Calculated properties

Compound & Symmetry & Functional & Calculated bandgap [eV] & experiment \\
\hline
ordered Mg0.5Cd0.5Fe2O4 & R3m, rhombohedral & r²SCAN+U & 1.78 & - \\
In4Te3 & Pnnm, orthorhombic & HSE06 & 0.48 & band gap = 0.48 eV (In4Se3 type, orthorhombic, direct) \\
famatinite Cu3SbS4 & I-42m & HSE06 & 0.42 & band gap = 0.74 eV (famatinite, 298 K) \\
Ca5Al2Sb6 & Pbam & GW (G0W0 from HSE06) & 0.90 & band gap = 0.5 eV \\